First-principles data

r2SCAN ΔSCF on r2SCAN+rVV10 geometries predicts that a surface Si atom (bonded to 4 N; 0.6 Å below the adsorbate-free surface's top heavy atom) beside reacted NF3 (split into N (on N) and 3 × F (on Si)) on bare β-Si3N4(0001) (coverage 0.67 per nm²) (remark: its lab check passed, but had no case like this; the surface is metastable, as it has a lower form; other products may be lower) has an EB(Si 2p3/2) (adsorbate-free surface E_vac = 0, calibrated to one experimental line) of 107.54 eV, a Si 2p3/2 CLS relative to the substrate component of 0.73 eV, a Si 2p3/2 XPS shift due to initial-state effects, measured from the substrate's own peak of 0.96 eV and a final-state term of ΔEB(Si 2p3/2) relative to the substrate peak of -0.23 eV.
PBEsol ΔSCF on r2SCAN+rVV10 geometries gives a surface Si atom (bonded to C and 2 Si, and to O of the adsorbate; 1.8 Å below the adsorbate-free surface's top heavy atom; one of 2 alike) beside reacted RuO4 (split into HORu (with H from the slab, on C) and 3 × O (on Si)) on Si(111) surface with each topmost Si atom capped by one CH3 (areal coverage of 0.87 per square nanometer) (remark: its lab check passed, but had no case like this; other products may be lower) an EB(Si 2p3/2) (adsorbate-free surface E_vac = 0, calibrated to one experimental line) of 103.82 eV and a Si 2p3/2 CLS relative to the substrate component of 0.62 eV.
r2SCAN ΔSCF on r2SCAN+rVV10 geometries gives a surface Si atom (bonded to 3 Ge, and to O of the adsorbate; 3.2 Å below the adsorbate-free surface's top heavy atom) beside reacted O2 (split into 2 × O (on Si)) on chlorine-passivated Si0.5Ge0.5(100)-2×1 surface (one Cl on each dimer atom) (areal coverage of 0.82 per square nanometer) (remark: one random arrangement of the alloy; other products may be lower) an EB(Si 2p3/2) (adsorbate-free surface E_vac = 0, calibrated to one experimental line) of 106.01 eV, a Si 2p3/2 CLS relative to the substrate component of 0.70 eV, a Si 2p3/2 XPS shift due to initial-state effects, measured from the substrate's own peak of 0.42 eV and a final-state term of ΔEB(Si 2p3/2) relative to the substrate peak of 0.28 eV.
r2SCAN ΔSCF on r2SCAN+rVV10 geometries predicts that a surface Si atom (bonded to 4 Ni and Si, and to N of the adsorbate; level with the adsorbate-free surface's top heavy atom) beside intact adsorbed MeNH2 on bare NiSi(010), in the setting Pnma, whose b is the shortest axis (coverage 0.89 per nm²) (remark: its lab check passed, but had no case like this; the thin slab distorts; the surface is metastable, as it has a lower form) has a Si 2p3/2 core-level binding energy (CLBE, Fermi-level reference, aligned to one measured peak) of 99.83 eV, a Si 2p3/2 CLS relative to the substrate component of 0.27 eV, a Si 2p3/2 XPS shift due to initial-state effects, measured from the substrate's own peak of 0.16 eV and a final-state term of ΔEB(Si 2p3/2) relative to the substrate peak of 0.11 eV.
r2SCAN ΔSCF on r2SCAN+rVV10 geometries gives a Si atom (bonded to 4 Cl, and to 2 N of the surface) of intact adsorbed SiCl4 on AlN(10-10), with one NH2 on each top Al and one H on each top N (coverage 1.08 per nm²) (remark: its lab check passed, but had no case like this) an EB(Si 2p3/2) (adsorbate-free surface E_vac = 0, calibrated to one experimental line) of 106.70 eV.
PBEsol ΔSCF on r2SCAN+rVV10 geometries predicts that a Si atom (bonded to 4 F, and to O of the surface) of intact adsorbed SiF4 on hydroxylated wurtzite ZnO(0001), with 5.6 bridging OH per nm² (coverage 0.92 per nm²) (remark: its lab check passed, but had no case like this; the slab has an unscreened polarization field; the slab's own field lowers the top's lines by roughly 0.2 eV against the substrate's; a bond of the surface opens) has an EB(Si 2p3/2) (adsorbate-free surface E_vac = 0, calibrated to one experimental line) of 106.90 eV.
r2SCAN ΔSCF on r2SCAN+rVV10 geometries predicts that a Si atom (in Cl5Si2; bonded to 2 Cl and Si, and to F of the surface) of reacted Si2Cl6 (split into Cl5FSi2 (with F from the slab, on Hf) and Cl (on Hf)) on non-crystalline HfO2 carrying 6.7 fluorine atoms per nm² of surface (areal coverage of 0.84 per square nanometer) (remark: its lab check passed, but had no case like this; one small patch, and a learned potential made the glass; the surface is metastable, as it has a lower form; other products may be lower) has an EB(Si 2p3/2) (adsorbate-free surface E_vac = 0, calibrated to one experimental line) of 109.37 eV.
HSE06 ΔSCF on r2SCAN+rVV10 geometries gives a Si atom (in ClH2Si; bonded to 2 H and Cl, and to O of the surface) of reacted SiH2Cl2 (split into ClH2Si (on O) and Cl (on Ta)) on a-Ta2O5 (4.7 OH/nm²) (areal coverage of 0.79 per square nanometer) (remark: its lab check passed, but had no case like this; one small patch, and a learned potential made the glass; the surface is metastable, as it has a lower form; other products may be lower) an EB(Si 2p3/2) (adsorbate-free surface E_vac = 0, calibrated to one experimental line) of 106.79 eV.
RPBE ΔSCF on r2SCAN+rVV10 geometries gives a Si atom (in Cl2Si; bonded to 2 Cl, and to 3 Rh of the surface) of reacted SiHCl3 (split into Cl2Si (on Rh), H (on Rh) and Cl (on Rh)) on clean (111) surface of rhodium (areal coverage of 1.01 per square nanometer) (remark: its lab check passed, but had no case like this; other products may be lower) a Si 2p3/2 core-level binding energy (CLBE, Fermi-level reference, aligned to one measured peak) of 100.35 eV.
PBEsol ΔSCF on r2SCAN+rVV10 geometries gives a surface Si atom (bonded to Si and 4 Ti, and to W of the adsorbate; 0.1 Å below the adsorbate-free surface's top heavy atom; one of 2 alike) beside intact adsorbed WCl5 on clean C54 TiSi2(001) surface (areal coverage of 0.64 per square nanometer) (remark: its lab check passed, but had no case like this; the thin slab distorts; the surface is metastable, as it has a lower form; at best metastable, as a reacted form is lower) a Si 2p3/2 core-level binding energy (CLBE, Fermi-level reference, aligned to one measured peak) of 99.34 eV and a Si 2p3/2 CLS relative to the substrate component of 0.18 eV.
r2SCAN ΔSCF on r2SCAN+rVV10 geometries gives a surface Si atom (bonded to 3 Co and 2 Si, and to Cl and W of the adsorbate; 0.1 Å below the adsorbate-free surface's top heavy atom) beside intact adsorbed WOCl4 on pristine CoSi2(111) terminated by a complete Si–Co–Si triple layer (areal coverage of 0.91 per square nanometer) (remark: its lab check passed, but had no case like this; partly dissociated, with a bond stretched by over 18%; at best metastable, as a reacted form is lower) a Si 2p3/2 core-level binding energy (CLBE, Fermi-level reference, aligned to one measured peak) of 99.24 eV, a Si 2p3/2 CLS relative to the substrate component of -0.14 eV, a Si 2p3/2 XPS shift due to initial-state effects, measured from the substrate's own peak of -0.10 eV and a final-state term of ΔEB(Si 2p3/2) relative to the substrate peak of -0.04 eV.
r2SCAN ΔSCF on r2SCAN+rVV10 geometries gives a Si atom (in H5Si2; bonded to 3 H and Si) of reacted Si2H6 (split into H5Si2 (on O) and H (on Ga)) on pristine (010) facet of β-phase Ga2O3 (areal coverage of 0.73 per square nanometer) (remark: its lab check passed, but had no case like this; the surface is metastable, as it has a lower form; other products may be lower) an EB(Si 2p3/2) (adsorbate-free surface E_vac = 0, calibrated to one experimental line) of 106.83 eV.
RPBE ΔSCF on r2SCAN+rVV10 geometries gives a Si atom (bonded to 2 F, and to O and Ru of the surface) of intact adsorbed SiF2 on Ru(0001), with a quarter layer of O in hcp hollows (2×2) (coverage 0.99 per nm²) (remark: its lab check passed, but had no case like this; a bond of the surface opens) a Si 2p3/2 core-level binding energy (CLBE, Fermi-level reference, aligned to one measured peak) of 100.89 eV.
PBEsol ΔSCF on r2SCAN+rVV10 geometries gives a Si atom (in a molecule with no bond to the surface; bonded to 3 O and C) of intact adsorbed Si(nPr)(OMe)3 on α-cristobalite SiO2(101) with 4.9 single silanols per nm² (coverage 0.61 per nm²) (remark: its lab check passed, but had no case like this) an EB(Si 2p3/2) (adsorbate-free surface E_vac = 0, calibrated to one experimental line) of 107.95 eV and a Si 2p3/2 CLS relative to the substrate component of -0.45 eV.
HSE06 ΔSCF on r2SCAN+rVV10 geometries predicts that a Si atom (bonded to 2 N and 2 C) of intact adsorbed SiMe2(NMe2)2 on hydroxylated anatase TiO2(001), with 4.7 terminal OH per nm² (coverage 0.78 per nm²) (remark: its lab check passed, but had no case like this; the real surface's full reconstruction is left out; at best metastable, as a reacted form is lower) has an EB(Si 2p3/2) (adsorbate-free surface E_vac = 0, calibrated to one experimental line) of 106.19 eV.
PBEsol ΔSCF on r2SCAN+rVV10 geometries gives a Si atom (in H8NSi3; bonded to 3 H and N, and to Cu of the surface) of reacted trisilylamine (split into H8NSi3 (on Cu) and H (on Cu)) on clean (100) surface of copper (areal coverage of 0.99 per square nanometer) (remark: its lab check passed, but had no case like this; other products may be lower) a Si 2p3/2 core-level binding energy (CLBE, Fermi-level reference, aligned to one measured peak) of 100.96 eV.
PBEsol ΔSCF on r2SCAN+rVV10 geometries gives a Si atom (in SiH2; bonded to 2 H, and to N of the surface) of reacted SiH3Cl (split into SiH2 (on N and Ta), H (on Ta) and Cl (on Ta)) on bare cubic TaN(100), distorted (coverage 0.65 per nm²) (remark: its lab check passed, but had no case like this; the thin slab distorts; the surface is metastable, as it has a lower form; the slab is probably too thin, so it may be 0.4 eV off; other products may be lower) a Si 2p3/2 core-level binding energy (CLBE, Fermi-level reference, aligned to one measured peak) of 100.58 eV.
r2SCAN ΔSCF on r2SCAN+rVV10 geometries predicts that a Si atom (bonded to 3 O and C) of intact adsorbed SiPh(OMe)3 on amorphous Al2O3 with 7.2 OH per nm² (coverage 0.45 per nm²) (remark: its lab check passed, but had no case like this; one small patch, and a learned potential made the glass; the surface is metastable, as it has a lower form) has an EB(Si 2p3/2) (adsorbate-free surface E_vac = 0, calibrated to one experimental line) of 107.82 eV.
RPBE ΔSCF on r2SCAN+rVV10 geometries predicts that a Si atom (in ClH2Si; bonded to 2 H and Cl, and to N of the surface) of the adsorbed product of the step N-H* + SiH2Cl2 → N-SiH2Cl* + HCl on NH-terminated TiN(111) (1 ML of NH on the sites of the next N layer) (areal coverage of 1.08 per square nanometer) (remark: its lab check passed, but had no case like this; an idealized termination; the product may have lower forms) has a Si 2p3/2 core-level binding energy (CLBE, Fermi-level reference, aligned to one measured peak) of 101.54 eV.
r2SCAN ΔSCF on r2SCAN+rVV10 geometries gives a Si atom (in SiH3; bonded to 3 H, and to 3 Ta of the surface) of the adsorbed product of the step SiH4 → SiH3* + H* on clean (110) surface of tantalum (areal coverage of 0.81 per square nanometer) (remark: its lab check passed, but had no case like this; the product may have lower forms) a Si 2p3/2 core-level binding energy (CLBE, Fermi-level reference, aligned to one measured peak) of 99.41 eV.
PBEsol ΔSCF on r2SCAN+rVV10 geometries gives a Si atom (bonded to Cl and Si, and to Al of the surface) of intact adsorbed Si2Cl6 on clean (111) surface of aluminum (areal coverage of 0.91 per square nanometer) (remark: its lab check passed, but had no case like this; partly dissociated, with a bond stretched by over 18%; at best metastable, as a reacted form is lower) a Si 2p3/2 core-level binding energy (CLBE, Fermi-level reference, aligned to one measured peak) of 101.09 eV.
PBEsol ΔSCF on r2SCAN+rVV10 geometries gives a Si atom (in SiH; bonded to H, and to 3 Pd of the surface; one of 2 alike) of reacted Si2H6 (split into 2 × SiH (on Pd) and 4 × H (on Pd)) on clean (111) surface of palladium (areal coverage of 0.95 per square nanometer) (remark: its lab check passed, but had no case like this; other products may be lower) a Si 2p3/2 core-level binding energy (CLBE, Fermi-level reference, aligned to one measured peak) of 99.68 eV.
PBEsol ΔSCF on r2SCAN+rVV10 geometries gives a Si atom (in Cl5Si2; bonded to 3 Cl and Si) of the adsorbed product of the step O-H* + Si2Cl6 → O-Si(SiCl3)Cl2* + HCl (SiCl3 = trichlorosilyl) on (0001) face of GaN with three quarters of its outermost gallium atoms bound to OH and the remainder to H2O (areal coverage of 0.95 per square nanometer) (remark: its lab check passed, but had no case like this; the slab has an unscreened polarization field; the surface is metastable, as it has a lower form; the slab's own field lowers the top's lines by roughly 0.2 eV against the substrate's; the product may have lower forms) an EB(Si 2p3/2) (adsorbate-free surface E_vac = 0, calibrated to one experimental line) of 107.33 eV.
PBEsol ΔSCF on r2SCAN+rVV10 geometries predicts that a Si atom (in Cl5Si2; bonded to 2 Cl and Si, and to Ge of the surface) of reacted Si2Cl6 (split into Cl5Si2 (on Ge) and Cl (on Ge)) on bare (100)-oriented germanium surface with asymmetric dimers in a primitive (2×2) pattern (areal coverage of 0.78 per square nanometer) (remark: its lab check passed, but had no case like this; other products may be lower) has an EB(Si 2p3/2) (adsorbate-free surface E_vac = 0, calibrated to one experimental line) of 106.29 eV.